DFT results

nickel(II) fluoride (NiF₂) (P3̄m1, #164) / r²SCAN+U+rVV10 (remark: the magnetic order is undecided) / net magnetic moment: 0.7 μB per atom
SnV₂TcO₈ (tin vanadium technetium oxide) (C2/m, #12) / r²SCAN+U / net magnetic moment: 0.4 μB per atom
Pd₂CuAl intermetallic (P4/mmm, #123) / r2SCAN / net magnetic moment: 0.0 μB per atom
cesium thorate (Cs₂ThO₃) (Immm, #71) / r²SCAN+rVV10 / net magnetic moment: 0.0 μB per atom